Within DFT-r2SCAN, Cu3Sn (space group Pmmn) (Strukturbericht D0_a, b < c < a setting, shearing along [010] on (001), other stresses held at zero) is found to have a distance between the Cu-Cu neighbours that the load stretches most (at 0% shear strain) of 2.606 Å, a distance between the Cu-Cu neighbours that the load stretches most (at 1.4% shear strain) of 2.625 Å, a distance between the Cu-Cu neighbours that the load stretches most (at 3.5% shear strain) of 2.658 Å, a distance between the Cu-Cu neighbours that the load stretches most (at 7% shear strain) of 2.728 Å, a distance between the Cu-Cu neighbours that the load stretches most (at 10.5% shear strain) of 2.827 Å and a distance between the Cu-Cu neighbours that the load stretches most (at 12.2% shear strain) of 2.886 Å.